| Formula | Space group | System | Method | Remark | Density of states within about 0.2 eV of the Fermi level [states/eV per atom] |
|---|---|---|---|---|---|
| HfSi2 | - | thin film exposing the (001) face, approximately 9 Å thick, with Ti on the outermost Hf sites | r2SCAN | - | 0.368 |
| ReRu | R-3m | (10-10) surface, 6.3 Å film | RPBE | - | 1.010 |
| GePd2Si | Pmn2_1, No. 31 | (100) slab, d_slab = 6.9 Å | PBEsol | - | 0.353 |
| Cu3Ni | C2/m, No. 12 | (010) slab, d_slab = 7.5 Å | PBEsol | doubtful | 0.459 |